Simulation summary

| Formula | Symmetry | System | Theory | Remark | Result |
|---|---|---|---|---|---|
| V5MnRu6 | Cmmm | - | HSE | not the ground state; doubtful: it includes the strain energy of another functional's geometry | heat of formation -0.44 eV/atom |
| K3CrH6 | Fm-3m | - | HSE12s | - | highest spin moment of any atom 2.454 μB |
| IrNi | I41/amd | (001) surface, 5.6 Å film | MS-B86bl | - | density of states within about 0.2 eV of the Fermi energy 1.518 states/eV per atom |
| Ir2ZnGa | No. 123 | (110)-oriented surface, 6.4 Å film | r²SCAN | - | E_vac − EF 4.96 eV |
| Mg3Y3PdCuAl | No. 143 | neutral Y vacancy (VY), 27-atom cell | r²SCAN | - | average displacement of first-nearest-neighbor atoms away from the defect site -0.098 Å; maximum host-atom displacement Δr_max 0.454 Å |
| RuFeIr6 | P4/mmm | Co substituting for Fe, 1 in 4 | r²SCAN | - | length of lattice vector a 3.819 Å; c 7.626 Å; mean distance between the dopant and its 12 nearest neighbours 2.698 Å; volumetric strain based on volume per atom -0.232 % |
| ordered Cd0.8Zn0.2S0.8Se0.2 | No. 160 | (11-20)-oriented surface, 6.1 Å film | DFT-LDA | - | computed electronic band gap 1.65 eV |
| Ti3W | Cmcm | neutral W vacancy, 32-atom cell, W-rich | r²SCAN | - | energy of formation 1.36 eV |
| In2TiF6 | C2/m | (010) surface, 7.5 Å film | GGA-PBEsol | - | average nearest-neighbour interatomic distance 1.981 Å; slab thickness d between the centres of the outermost atoms 6.237 Å; min. internuclear distance 1.794 Å |
| Nb2Sn | No. 139 | - | GGA-PBEsol | - | B0 166 GPa |
| rutile GeO2 | No. 136 | Co-for-Ge substitution (CoGe), 1 in 8 | HSE | - | computed occupied-unoccupied gap 1.736 eV; total magnetic moment per cell 1 μB; highest spin moment of any atom 0.972 μB |
| L10 NbIr | - | (101)-oriented surface, 9.1 Å film | MS-B86bl | doubtful: it includes the strain energy of another functional's geometry | surface formation energy 2.52 J/m² |
| ordered In0.5Al0.5Ag3 | No. 123 | - | r²SCAN | - | reflectivity at 589 nm 80.09 %; optical extinction coefficient at a wavelength of 589 nm 4.079; optical extinction coefficient at a wavelength of 193 nm 1.470 |
| Au5Sn2Sb2 | C2/m | neutral Sn-on-Sb antisite, 27-atom cell | HSE | - | density of states within about 0.4 eV of the Fermi energy 0.323 states/eV per atom |
| Y3Te2S2 | No. 12 | (001)-oriented surface, 7.2 Å film | r²SCAN | - | computed electronic band gap 0.00 eV |
| HfFeNi4 | No. 160 | - | HSE | - | heat of formation -0.30 eV/atom |
| Hf2Mo3Ge4 | P21/c | (100) surface, 12.8 Å film | r2SCAN+D3(BJ) | - | density of states within about 0.2 eV of the Fermi energy 0.595 states/eV per atom |
| AgHg2AlSe4 | No. 121 | (100)-oriented surface, 15.0 Å film | r²SCAN | - | IP 6.15 eV |
| Ir3Ge | No. 140 | (101)-oriented surface, 4.4 Å film | GGA-PBEsol | - | E_vac − EF 5.05 eV |
| W2TiSi2C5 | No. 160 | - | r²SCAN | - | length of lattice vector a 3.150 Å; c 41.49 Å |
| CaIrO4 | No. 14 | - | HSE12s | - | density of states within about 0.4 eV of the Fermi energy 0.116 states/eV per atom; spin polarization P close to the Fermi level 80.87 %; highest spin moment of any atom 0.452 μB |
| CoPdAu2In | No. 156 | neutral antisite Co on the Au sublattice (CoAu) (8-fold site), 30-atom cell | HSE03 | - | density of states within about 0.4 eV of the Fermi energy 0.391 states/eV per atom; spin polarization P close to the Fermi level -0.93 %; total magnetic moment per cell 2.223 μB; highest spin moment of any atom 2.180 μB |
| HgVO3 | No. 2 | free-standing 2D crystal, 1 layer | r2SCAN+rVV10 | - | computed electronic band gap 2.60 eV |
| CrGeO4 | No. 109 | (110)-oriented surface, 8.8 Å film | r²SCAN | - | E_vac − EF 7.07 eV |
| In2AlPAs2 | No. 119 | (100)-oriented surface, 4.2 Å film | SCAN+rVV10 | - | IP 5.46 eV |
| SrAuBi | No. 187 | (11-20)-oriented surface, 11.9 Å film | HSE | - | density of states within about 0.2 eV of the Fermi energy 0.199 states/eV per atom |
| body-centered cubic Nb | - | substitutional Lu (LuNb), 1 in 32 | HSE | - | density of states within about 0.4 eV of the Fermi energy 1.155 states/eV per atom |
| TlInTiF6 | No. 8 | (010)-oriented surface, 6.0 Å film | HSE | - | computed electronic band gap 4.06 eV |
| BaAs3 | P21/c | (100) surface, 12.9 Å film | r2SCAN+D3(BJ)-ATM | - | surface formation energy 0.49 J/m² |
| SnHgS2 | No. 164 | (11-20)-oriented surface, 9.1 Å film | TM | - | IP 5.09 eV |
| NbSnS2Se2 | No. 164 | Fe-for-Sn substitution (FeSn), 1 in 4 | MACE-MPA-0 (machine-learned potential) | doubtful: it includes the strain energy of another functional's geometry | energy of substitution 0.27 eV |
| MgCuP | No. 216 | - | HSE | - | atomic volume 16.5 A^3/atom |